Computed values

r2SCAN meta-GGA gives Zn2Sn2P3Sb in C2 a hole effective mass (harmonic mean over directions) of 0.134 m₀.